Calculated properties

The (110) face of Cs8Hg7NiH8F48 in Cm, No. 8 (NM calculation) was studied in DFT-r2SCAN (remark: perhaps lowered by a distortion), where its surface formation energy equals 0.2 J m⁻².

Ba2InSbTe5 in Pnma, No. 62 was studied in DFT-HSE06, where its calculated smallest direct gap equals 1.73 eV and its calculated E_g (with SOC) equals 1.57 eV.

Within DFT-r2SCAN, GdPt2In5Sn2 in I-4m2, No. 119 is found to have a net spin moment of 0.0 μB/atom.

The (010) surface of Mn2In2Ge in P-3m1 was studied in DFT-r2SCAN, where its surface formation energy equals 0.8 J m⁻².